{"compound": "amorphous In-Ga oxide (In:Ga = 1:1)", "system": "O atom (bonded to 2 In and 1 Ga; 3.96 Å from the defect) at an O vacancy (charge 0; the missing O was bonded to 3 Ga; nearest metals Ga at 1.4 Å, Ga at 1.9 Å, Ga at 2.3 Å, In at 3.4 Å and Ga at 3.7 Å)", "method": "r²SCAN", "remark": "such values missed their lab check; a learned potential made the glass", "quadrupole coupling C_Q of ¹⁷O [MHz]": 6.27, "field-gradient asymmetry η": 0.21}
{"compound": "amorphous indium zinc oxide with an atomic In:Zn ratio of 2:1", "system": "O atom (neighbours In at 2.11 Å (which has 6 O), In at 2.11 Å (4 O), In at 2.12 Å (5 O), In at 2.44 Å (6 O); 2.63 Å from the defect) at interstitial H (charge -1; as H on metal; nearest metals In at 1.8 Å, In at 1.9 Å, In at 3.0 Å, In at 3.4 Å and Zn at 3.7 Å)", "method": "r²SCAN", "remark": "such values missed their lab check; a learned potential made the glass; usually not the lowest form at this charge; includes a lasting rearrangement of the glass", "quadrupole coupling C_Q of ¹⁷O [MHz]": 3.24, "field-gradient asymmetry η": 0.51}
{"compound": "a-In–Ga–Zn–O with cation ratio In:Ga:Zn = 3:1:1", "system": "O atom (bonded to 1 In and 3 Zn at 2.01 to 2.13 Å), defect-free, quenched sample 8", "method": "r2SCAN with semicore states", "remark": "such values missed their lab check; a learned potential made the glass", "quadrupole coupling C_Q of ¹⁷O [MHz]": 3.64}
{"compound": "amorphous In-Ga-Zn oxide (In:Ga:Zn = 5:1:3)", "system": "O atom (bonded to 2 In and 1 Ga at 1.87 to 2.13 Å), defect-free, quenched sample 5", "method": "LAK on r2SCAN geometries", "remark": "such values missed their lab check; a learned potential made the glass", "quadrupole coupling C_Q of ¹⁷O [MHz]": 4.42}
{"compound": "a-In–Ga–Zn–O with cation ratio In:Ga:Zn = 2:1:3", "system": "O atom (bonded to 3 In and 1 Ga; 3.24 Å from the defect) at interstitial H (charge +1; as a hydroxyl; nearest metals Zn at 2.6 Å, Ga at 2.8 Å, In at 2.8 Å, In at 2.8 Å and Ga at 2.9 Å)", "method": "HSE06 on r2SCAN geometries", "remark": "such values missed their lab check; a learned potential made the glass; includes a lasting rearrangement of the glass", "quadrupole coupling C_Q of ¹⁷O [MHz]": 3.32}
{"compound": "amorphous gallium zinc oxide with an atomic Ga:Zn ratio of 1:5", "system": "O atom (neighbours Zn at 1.98 Å (which has 4 O), Zn at 1.98 Å (4 O), Zn at 2.00 Å (4 O), Zn at 2.04 Å (4 O); 2.73 Å from the defect) at an O vacancy holding one H (charge +1; as H on metal; the missing O was bonded to 5 Zn; nearest metals Zn at 1.9 Å, Zn at 2.3 Å, Zn at 2.3 Å, Zn at 2.4 Å and Zn at 2.7 Å)", "method": "HSE06 on r2SCAN geometries", "remark": "such values missed their lab check; a learned potential made the glass", "quadrupole coupling C_Q of ¹⁷O [MHz]": -3.14, "field-gradient asymmetry η": 0.56}
{"compound": "amorphous Ga-Zn oxide (Ga:Zn = 1:1)", "system": "O atom (bonded to 1 Ga and 2 Zn; 3.27 Å from the defect) at interstitial H (charge -1; as a hydroxyl; nearest metals Ga at 2.4 Å, Zn at 2.5 Å, Zn at 2.5 Å, Ga at 2.8 Å and Ga at 3.0 Å)", "method": "LAK on r2SCAN geometries", "remark": "such values missed their lab check; a learned potential made the glass; metals trap two of the electrons; the sign means little, as η is near 1", "quadrupole coupling C_Q of ¹⁷O [MHz]": -3.92}
{"compound": "a-In–Ga–Zn–O with cation ratio In:Ga:Zn = 3:2:1", "system": "O atom (bonded to 2 In and 2 Zn at 1.93 to 2.29 Å) (the lower in coupling of 2 such), defect-free, quenched sample 7", "method": "r2SCAN with semicore states", "remark": "such values missed their lab check; a learned potential made the glass; the sign means little, as η is near 1", "quadrupole coupling C_Q of ¹⁷O [MHz]": -2.45}